{"formula": "NaTaN2", "sg": "I-42d, No. 122", "xc": "r²SCAN", "hole effective mass m_h* harmonically averaged over directions [mₑ]": 1.448}
{"formula": "Ac4N2O2BrCl", "sg": "C222", "xc": "r²SCAN+D3(BJ)-ATM", "remark": "doubtful", "hole effective mass m_h* harmonically averaged over directions [mₑ]": 1.427}
{"formula": "HfTi3Sn2C6", "sg": "P3m1", "xc": "GGA-PBEsol", "remark": "doubtful", "hole effective mass m_h* harmonically averaged over directions [mₑ]": 0.667}
{"formula": "Al7As3Sb4", "sg": "R3m", "xc": "GGA-PBEsol", "hole effective mass m_h* harmonically averaged over directions [mₑ]": 0.243, "Hill shear modulus [GPa]": 32.25, "Young's modulus (Voigt–Reuss–Hill average) [GPa]": 82.01, "elastic constant C11 [GPa]": 107.6, "elastic constant C12 [GPa]": 37.27}
{"formula": "Be2HgZnS4", "sg": "Cm, No. 8", "xc": "GGA-PBEsol", "hole effective mass m_h* harmonically averaged over directions [mₑ]": 0.480, "Hill shear modulus [GPa]": 35.25, "Young's modulus (Voigt–Reuss–Hill average) [GPa]": 91.93, "isotropic Poisson ratio (VRH)": 0.304, "polycrystalline longitudinal elastic wave velocity v_l [km s⁻¹]": 5.121}
{"formula": "AgAsO3", "sg": "C2/m", "xc": "GGA-PBEsol", "remark": "doubtful: the gap is so narrow that the bands may be inverted", "hole effective mass m_h* harmonically averaged over directions [mₑ]": 0.530}
{"formula": "NaScCuAgCl6", "sg": "R3, No. 146", "xc": "AM05", "hole effective mass m_h* harmonically averaged over directions [mₑ]": 3.312, "ω_max(Γ) of the simulation cell [cm^-1]": 304.4}
{"formula": "Na2Li2SrP2", "sg": "R-3m, No. 166", "xc": "SG4", "remark": "doubtful", "hole effective mass m_h* harmonically averaged over directions [mₑ]": 0.391}
{"formula": "Ag2Bi2O2SSe", "sg": "P4mm, No. 99", "xc": "r²SCAN", "hole effective mass m_h* harmonically averaged over directions [mₑ]": 0.468}
{"formula": "Cu2ZrS3", "sg": "C2/m, No. 12", "xc": "GGA-PBEsol", "remark": "doubtful", "hole effective mass m_h* harmonically averaged over directions [mₑ]": 0.655}
{"formula": "Y2In3Ga3As8", "sg": "P3m1, No. 156", "xc": "r²SCAN", "remark": "doubtful: the gap is so narrow that the bands may be inverted", "hole effective mass m_h* harmonically averaged over directions [mₑ]": 0.130}
{"formula": "FrLiCdTeSe", "sg": "C2221, No. 20", "xc": "GGA-PBEsol", "hole effective mass m_h* harmonically averaged over directions [mₑ]": 0.409, "Hill shear modulus [GPa]": 11.58, "Young's modulus (Voigt–Reuss–Hill average) [GPa]": 29.54, "isotropic Poisson ratio (VRH)": 0.276, "polycrystalline longitudinal elastic wave velocity v_l [km s⁻¹]": 2.519}
{"formula": "Sr5SSe4", "sg": "I4/mmm, No. 139", "xc": "rVV10", "hole effective mass m_h* harmonically averaged over directions [mₑ]": 0.433}
{"formula": "Sn3PbF4Br4", "sg": "Cm, No. 8", "xc": "r²SCAN+rVV10", "hole effective mass m_h* harmonically averaged over directions [mₑ]": 0.905, "ω_max(Γ) of the simulation cell [cm^-1]": 348.5, "excess enthalpy over a mechanical mixture of P21/m SnFBr and P21/m PbFBr [meV per atom]": 0.492}
{"formula": "CsRbSb2F8", "sg": "C2, No. 5", "xc": "r²SCAN", "remark": "doubtful", "hole effective mass m_h* harmonically averaged over directions [mₑ]": 4.252}
{"formula": "YIn4P5", "sg": "I-4m2, No. 119", "xc": "GGA-PBEsol", "hole effective mass m_h* harmonically averaged over directions [mₑ]": 0.363, "elastic constant C11 [GPa]": 106.1, "elastic constant C12 [GPa]": 32.20, "elastic constant C13 [GPa]": 52.79, "elastic constant C33 [GPa]": 90.83}
{"formula": "Na2MgSnBr6", "sg": "R3, No. 146", "xc": "r²SCAN+SOC", "hole effective mass m_h* harmonically averaged over directions [mₑ]": 3.558}
{"formula": "TlSeO3F", "sg": "P21/m, No. 11", "xc": "r²SCAN+D3(BJ)-ATM", "hole effective mass m_h* harmonically averaged over directions [mₑ]": 1.559, "ω_max(Γ) of the simulation cell [cm^-1]": 828.2}
{"formula": "KYIn2Cl6", "sg": "R3", "xc": "r²SCAN+rVV10", "remark": "doubtful: it relaxed to a cell whose proportions differ from the given one's by over 8%", "hole effective mass m_h* harmonically averaged over directions [mₑ]": 2.909}
{"formula": "Ag3AuSe2", "sg": "R-3m, No. 166", "xc": "GGA-PBEsol", "hole effective mass m_h* harmonically averaged over directions [mₑ]": 0.546}
{"formula": "InAlB2P4", "sg": "Pmm2, No. 25", "xc": "HLE17", "remark": "doubtful", "hole effective mass m_h* harmonically averaged over directions [mₑ]": 0.484}
{"formula": "Li2Be2PAs", "sg": "P-6m2, No. 187", "xc": "rSCAN", "remark": "doubtful", "hole effective mass m_h* harmonically averaged over directions [mₑ]": 0.370}
{"formula": "Bi7AsS12", "sg": "Pm, No. 6", "xc": "LDA", "hole effective mass m_h* harmonically averaged over directions [mₑ]": 1.802}
{"formula": "Pb2TeBr2", "sg": "R-3m, No. 166", "xc": "LDA", "hole effective mass m_h* harmonically averaged over directions [mₑ]": 0.533, "Hill shear modulus [GPa]": 12.20, "Young's modulus (Voigt–Reuss–Hill average) [GPa]": 31.54, "elastic constant C11 [GPa]": 50.43, "elastic constant C12 [GPa]": 16.74}